[r2SCAN+rVV10] β-Si3N4(0001) with 6.0 NH2 and 6.0 NH per nm², surface N atom (bonded to 2 H, and to C of the adsorbate; accepting an H bond from N; 1.5 Å above the adsorbate-free surface's top heavy atom) beside reacted butanal (turned into C4H10NO (with NH2 from the slab, on Si)), coverage 0.67 per nm² (remark: other products may be lower): d_N-H = 1.02 Å, interatomic distance of the N-C bond (substrate to adsorbate) = 1.46 Å, acceptor···H separation in the H bond accepted from N–H = 2.28 Å
[r2SCAN+rVV10] amorphous SiO2 with a surface OH density of 4.1 nm⁻², N atom (in C12H34N4Zr; bonded to H, 2 C and Zr) of reacted Zr(NEtMe)4 (turned into C12H34N4Zr (with H2 from the slab, on O)), coverage 0.69 per nm² (remark: one small patch, and a learned potential made the glass; the surface is metastable, as it has a lower form; other products may be lower): d_N-H = 1.02 Å, distance from N to its nearest bonded C neighbour = 1.47 Å, length of the longest nitrogen–carbon bond = 1.49 Å, d_N-Zr = 2.43 Å, perpendicular height above the outermost heavy atom of the adsorbate-free substrate = 1.8 Å